DFT results

Compound	System	Theory	Remark	Gibbs free energy rise ΔG (25 °C, between the two barrier-defining points of ωB97M-V) [kJ mol⁻¹]
F⁻-induced Ge-Si bond rupture with NH₄⁺ present in the GeH(SiH₃)(OH)-SiH₃ cluster model of SiGe in aqueous media	3 further explicit waters, etchant at 1 mol/L, its parts already together, direct path with no adduct	B3LYP-D4/C-PCM	this method missed its lab check; rough, as its top isn't a saddle; ωB97M-V's barriers for Ge and SiGe are far above those from measured etch rates	151.1